{"compound": "AlH(N(CH3)2)2 on Al-terminated Ni2Al3(10-11)", "method": "detailed balance with unit sticking on r2SCAN+rVV10//rev-vdW-DF2", "remark": "the same calculation in rev-vdW-DF2 missed its lab check on binding energies", "common logarithm of the desorption rate coefficient k_des in s⁻¹ at 200 °C": -15.9, "common logarithm of the desorption rate coefficient k_des in s⁻¹ at 300 °C": -9.7, "common logarithm of the desorption rate coefficient k_des in s⁻¹ at 400 °C": -5.4}
{"compound": "OH adsorbed on α-cristobalite SiO2(101) with 4.9 Si-H per nm²", "system": "coverage 0.61 per nm², intact", "method": "r2SCAN+rVV10", "remark": "at best metastable, as a reacted form is lower in r2SCAN+rVV10", "min. nonbonded d(H···H), adsorbate-surface [angstrom]": 1.99, "largest-magnitude change in O-H bond length on adsorption (signed) [angstrom]": 0.001}
{"compound": "H grain-boundary diffusion in fcc Au along the Σ5 (210)[001] symmetric tilt boundary", "method": "r²SCAN", "remark": "this method missed its lab check", "energy difference between substitutional H and the most stable state of H there [eV]": 0.12, "relative energy of interstitial H, referenced to the most stable H state there [eV]": 0.00}
{"compound": "wet chemical oxidation of the Si-Ge bond in SiGe (cluster model Si(OH)3-GeH3) by aqueous H2SO5", "system": "3 further explicit waters, etchant at 1 mol/L, its parts already together, multistep oxidation", "method": "PBE0-D3(BJ)/SMD//B3LYP-D4", "remark": "this method missed its lab check; ωB97M-V's barriers for Ge and SiGe are far above those from measured etch rates", "maximum Gibbs energy rise from the reactants or any minimum to a later transition state at 25 °C [kJ/mol]": 69.2, "base-10 logarithm of the per-bond Eyring rate in s⁻¹ at 25 °C and a pre-associated etchant concentration of 1 mol L⁻¹": 0.7}
{"compound": "4H-carborundum", "space_group": "P63mc", "system": "complex of a N-for-C substitution and a C vacancy, on the hexagonal site of C and the quasi-cubic site of C, net spin 1 μB at charge +2 and 0 μB at charge +1", "method": "HSE06", "remark": "the pair isn't bound at some charges", "(2+/+) double donor level above the valence band [eV]": 1.27, "(2+/+) double donor level below the conduction band [eV]": 1.87}
{"compound": "Sn interstitial in a-TiB2", "system": "relaxed from the largest voids, mean over sites", "method": "r²SCAN", "remark": "this method missed its lab check; a learned potential made the glass; the glass settled further at some sites; single hops understate the barrier to diffusion", "smallest single-jump activation barrier [eV]": 3.11}
{"compound": "amorphous In-Ga-Zn oxide (In:Ga:Zn = 1:1:2)", "system": "O atom (bonded to 2 In, 1 Ga and 1 Zn; 2.93 Å from the defect) at an O vacancy (charge +2; the missing O was bonded to 2 In and 2 Zn; nearest metals Zn at 2.3 Å, In at 2.3 Å, In at 2.3 Å, Zn at 2.8 Å and Zn at 3.2 Å)", "method": "r²SCAN", "remark": "not checked against measurements; a learned potential made the glass; without the cell's charged background, about 0.2 eV higher per unit of positive charge; with the core hole its sign may differ", "initial-state O 1s core-level binding energy shift relative to the O average in the defect-free film [eV]": 0.51, "initial-state oxygen 1s core-electron binding energy minus that of the same atom without the defect [eV]": 0.53}
{"compound": "monoclinic HfO2(010) between Mo(110) electrodes with 5.6 more O per nm²", "system": "O atom (bonded to 1 Mo at 2.01 Å and 2 Hf at 2.03 to 2.05 Å; 2.9 Å from the defect's centre; 1.9 Å into the monoclinic HfO2(010) from the electrode's outer plane) at N on O's site (1.7 Å into the monoclinic HfO2(010) from the electrode's outer plane) in a stack", "method": "LAK ΔSCF on r2SCAN geometries", "remark": "atoms' shifts narrowly missed their lab check; one small model of the interface; the oxide's binding energies are probably too high", "O 1s CEBE (zero at E_F, scale calibrated to one measured line) [eV]": 529.84}
{"compound": "hexagonal gallium mononitride", "system": "complex of a Mn-for-Ga substitution and an O-for-N substitution, charge +1, spin 2, about Cs symmetry, nucleus: Ga with 4 N at 1.93 to 1.95 Å, 3.23 Å from the atom with the most spin, mean of 2 alike", "method": "PBEsol on HSE06 geometries", "remark": "the isotropic part lacks core polarization", "⁶⁹Ga isotropic hyperfine coupling [MHz]": 20.1, "⁶⁹Ga anisotropic hyperfine parameter b (A∥ = a + 2b) [MHz]": 1.31}
{"compound": "amorphous In-Zn-O with In:Zn = 1:2", "system": "O atom (bonded to 2 In and 2 Zn; 2.51 Å from the defect) at interstitial H (charge +1; as a hydroxyl; nearest metals Zn at 2.3 Å, Zn at 2.5 Å, In at 2.7 Å, In at 2.7 Å and In at 2.7 Å)", "method": "r²SCAN", "remark": "not checked against measurements; a learned potential made the glass; without the cell's charged background, about 0.2 eV higher per unit of positive charge; with the core hole its sign may differ", "initial-state O 1s core-level binding energy shift relative to the O average in the defect-free film [eV]": 0.02, "initial-state oxygen 1s core-electron binding energy minus that of the same atom without the defect [eV]": 0.19}
{"compound": "gaseous GeMe(NH2)", "system": "name: amido(methyl)germanium", "method": "binary-encounter-Bethe (BEB) theory on G0W0 levels//ωB97X-D3(BJ)", "remark": "not checked against measurements", "ionization rate constant K_iz for Maxwellian electrons at T_e = 2 eV [m³/s]": 5.2e-16, "ionization rate constant K_iz for Maxwellian electrons at T_e = 3 eV [m³/s]": 3.4e-15, "ionization rate constant K_iz for Maxwellian electrons at T_e = 5 eV [m³/s]": 1.8e-14, "ionization rate constant K_iz for Maxwellian electrons at T_e = 10 eV [m³/s]": 8.2e-14}
{"compound": "Ti on Hf's site in a stack of amorphous HfO2 between TiN(001) electrodes", "system": "8.7 Å from the electrode's outer plane at interface 2, in the amorphous HfO2, at a site bonded to 6 O, 8.6×10¹³ per cm²", "method": "HSE06", "remark": "one site in one model", "defect charge state q at the Fermi level of the electrode [e]": -1, "Bader electron transfer from the defect to the electrode": -0.44, "shortest bond length of the Ti atom, to O [angstrom]": 1.940, "Q_Bader(Ti) [e]": 2.10}
{"compound": "adsorbate-free Ti(0001) surface", "system": "ordered monolayer of the phosphonic acid C18H39O3P (R-PO(OH)2 → RPO3H* + ½ H2, R = octadecyl)", "method": "r2SCAN+rVV10 on rev-vdW-DF2 geometries", "remark": "not checked against measurements; r2SCAN+rVV10's magnetism here may be an artefact; a small difference, which magnifies errors; at one density or more, without spin, though the layer may be magnetic; at one density or more, a packing that reacted further is lower, so the layer may not last", "differential reaction energy per molecule from 3.85 to 4.49 molecules/nm² (negative = favorable) [eV]": -7.4}
{"compound": "gaseous SnCl(OEt)", "system": "name: chloro(ethoxo)tin", "method": "G0W0@ωB97X-D3(BJ)//ωB97X-D3(BJ)", "ionisation energy of occupied level 1, counted from the highest, degenerate levels grouped [eV]": 10.0}
{"compound": "amorphous In-Ga-Zn-O (In:Ga:Zn = 10:1:1)", "system": "O atom (bonded to 3 In; 2.85 Å from the defect) at an O vacancy with one H 2.1 Å away (charge -1; as H on metal; the missing O was bonded to 3 In and 1 Zn; the metals nearest to the vacant site are In at 1.6 Å, In at 1.8 Å, Zn at 2.4 Å, In at 2.8 Å and In at 3.5 Å)", "method": "HSE06 on r2SCAN geometries", "remark": "such values missed their lab check; a learned potential made the glass; it may ionize in a larger cell; metals trap two of the electrons, and in HSE06 such forms are almost never as stable as charge +1", "¹⁷O quadrupole coupling C_Q (eQV_zz/h) [MHz]": 2.95}
{"compound": "first transition state of Zr-O bond breaking in the aqueous etching of ZrO2 by HF (modeled with the Zr(OH)F2-OZr(OH)3 cluster)", "system": "3 further explicit waters, etchant at 1 mol/L, a path on which the metal first binds the new group; at this point: Zr-F forms and H transfer", "method": "B3LYP-D4/C-PCM", "zirconium–oxygen separation along the bond to the leaving group [angstrom]": 1.968, "modulus of the imaginary frequency ω_i [cm⁻¹]": 57, "forming Zr–F bond distance [angstrom]": 3.345, "bond angle between the attacking and departing groups [deg]": 70}
{"compound": "gaseous Zn(SH)", "system": "name: (sulfanyl)zinc", "method": "binary-encounter-Bethe (BEB) theory on G0W0 levels//ωB97X-D3(BJ)", "remark": "not checked against measurements", "ionization rate constant K_iz for Maxwellian electrons at T_e = 2 eV [m³/s]": 5.3e-16, "ionization rate constant K_iz for Maxwellian electrons at T_e = 3 eV [m³/s]": 3.3e-15, "ionization rate constant K_iz for Maxwellian electrons at T_e = 5 eV [m³/s]": 1.7e-14, "ionization rate constant K_iz for Maxwellian electrons at T_e = 10 eV [m³/s]": 6.9e-14}
{"compound": "amorphous In-Ga-O with In:Ga = 2:1", "system": "In atom (bonded to 6 O; 3.64 Å from the defect) at an O vacancy with one H 2.6 Å away (charge -1; as H on metal; the missing O was bonded to 3 In and 1 Ga; the metals nearest to the vacant site are In at 1.7 Å, Ga at 2.2 Å, In at 2.2 Å, Ga at 2.5 Å and Ga at 3.5 Å)", "method": "HSE06 on r2SCAN geometries", "remark": "such values missed their lab check, which had only other elements; a learned potential made the glass; metals trap two of the electrons, and in HSE06 such forms are almost never as stable as charge +1", "nuclear quadrupole interaction constant C_Q(¹¹⁵In) [MHz]": -85}
{"compound": "β-Ga2O3(010) (clean, reconstructed surface)", "system": "recoil ejection of Ga from the surface, kick 25° from the outward normal at a random open azimuth to the Ga atom, which has 4 Ga-O bonds to the surface and lies 0.29 Å below the highest atom, 1.37 nm² cell at 0 K", "method": "r²SCAN", "pre-kick mean Ga-O bond length to the surface [angstrom]": 1.88, "initial Bader charge of the Ga recoil atom [e]": 1.83, "average net atomic charge (Bader) per O atom bonded to it before the recoil is applied [e]": -1.23}
{"compound": "GeSe2 with an amorphous structure", "system": "reaction Se-Se + HBr → Se-Br + H-Se of one molecule with one Se-Se bond, at one 2.34 Å bond picked for a low transition state and for a low product, with the attacked Se bonded to 1 Se and 1 Ge, and the leaving Se to 1 Se and 1 Ge at an angle of 101° to the bond", "method": "r2SCAN+rVV10", "remark": "a learned potential made the glass; other bonds change too; the highest of 2 saddles; counted from a lower form of the glass", "zero-point energy correction to the transition-state energy relative to the free gas and the empty glass [eV]": -0.01}
{"compound": "amorphous In-Ga-Zn-O (In:Ga:Zn = 1:3:2)", "system": "O atom (bonded to 1 Ga and 3 Zn; 3.45 Å from the defect) at an O vacancy (charge +2; the missing O was bonded to 2 Ga and 1 Zn; nearest metals Ga at 2.0 Å, Zn at 2.2 Å, Ga at 2.2 Å, Ga at 2.9 Å and Ga at 2.9 Å)", "method": "HSE06 on r2SCAN geometries", "remark": "such values missed their lab check; a learned potential made the glass", "¹⁷O quadrupole coupling C_Q (eQV_zz/h) [MHz]": 4.67}
{"compound": "the gas-phase reaction CoCp2 + C6H5OH → Co(OC6H5)Cp + CpH", "system": "second reactant: a molecular model of a phenolic hydroxyl; surface modeled: an oxidised carbon mask, or a resist", "method": "transition-state theory with Eckart tunneling on ωB97M-V//ωB97X-D3(BJ)", "remark": "not checked against measurements; needs a change of spin, so may be far slower; another path, which needs no crossing of spins, may set the rate", "log10 of the reaction probability per collision at 100 °C, quartet path, high-pressure limit": -12.8, "log10 of the reaction probability per collision at 200 °C, quartet path, high-pressure limit": -11.1, "log10 of the reaction probability per collision at 300 °C, quartet path, high-pressure limit": -10.1, "log10 of the reaction probability per collision at 400 °C, quartet path, high-pressure limit": -9.3}
{"compound": "amorphous Ga-Zn-O with Ga:Zn = 1:2", "system": "Zn atom (bonded to 4 O; 3.38 Å from the defect) at interstitial H (charge -1; as H on metal; nearest metals Zn at 1.7 Å, Ga at 1.8 Å, Ga at 2.7 Å, Zn at 2.8 Å and Zn at 3.0 Å)", "method": "HSE06 on r2SCAN geometries", "remark": "such values missed their lab check; a learned potential made the glass; usually not the lowest form at this charge; includes a lasting rearrangement of the glass", "⁶⁷Zn quadrupolar coupling constant C_Q [MHz]": 15.0}
{"compound": "amorphous In-Ga oxide (In:Ga = 1:5)", "system": "Ga atom (bonded to 6 O at 1.95 to 2.15 Å), defect-free, quenched sample 8", "method": "HSE06 on r2SCAN geometries", "remark": "such values missed their lab check; a learned potential made the glass", "⁷¹Ga C_Q [MHz]": -7.9}